{"compound": "amorphous Si3N4 with 4.3 NH2 and 4.3 NH per nm²", "system": "reaction N-H* + HfCl4 → N-HfCl3* + HCl at a full inhibitor layer of hexafluoroacetylacetone (enol) (bound by Hhfac + NH2* → C5HO2F6* + NH3; 1.7 per nm²), less one molecule per cell,, 1.16 nm² cell, gas at 10 Pa", "method": "transition-state theory on HSE06-D3(BJ)//r²SCAN+rVV10", "remark": "not checked against measurements; an unconfirmed saddle; its edge-sharing tetrahedra may be unusually reactive; one patch of a glass that a learned potential made; the slab has a lower form; with estimated vibrations", "log10 of the net rate per site in s⁻¹ at 150 °C, ignoring competing reactions": -2.8, "log10 of the net rate per site in s⁻¹ at 250 °C, ignoring competing reactions": 0.4, "log10 of the net rate per site in s⁻¹ at 350 °C, ignoring competing reactions": 2.5}
{"compound": "ring-opening step cyclo[CCCHCHCH]* → CHCHCHCC* on the Si-terminated CoSi2(111) surface", "method": "rev-vdW-DF2", "remark": "this method missed its lab check", "reaction barrier measured from the adsorbed reactant [eV]": 1.59}
{"compound": "ZnTe", "space_group": "F-43m", "system": "positive Frank partial dislocation, partial with b = 1/3⟨111⟩ bounding a (111) stacking fault, ξ ∥ ⟨110⟩, lowest-energy core of those found, dipole supercell with cores 22 Å apart", "method": "r2SCAN", "remark": "not checked against measurements", "dislocation core energy per unit length (core radius rc = b), average of the Te and Zn cores [eV/Å]": 0.626, "total energy per unit length of dislocation line, E_core + Eel + ESF, Te/Zn core average [eV/Å]": 0.773, "pre-logarithmic factor of the dislocation elastic energy [eV/Å]": 0.228, "average excess volume per unit length of the Te-core and Zn-core dislocations [Å³/Å]": 1.1}
{"compound": "bare Rh(111) surface", "system": "reaction Et* + H* → C2H6 (ligand's removal by adsorbed hydrogen; following C2H6 → Et* + H*), surface supercell of 0.99 nm²", "method": "transition-state theory on r²SCAN+rVV10", "remark": "not checked against measurements; r2SCAN+rVV10's magnetism here may be an artefact", "log k (base 10, s⁻¹), 100 °C": 4.9, "log k (base 10, s⁻¹), 200 °C": 6.8, "log k (base 10, s⁻¹), 300 °C": 8.1, "log k (base 10, s⁻¹), 400 °C": 9.0}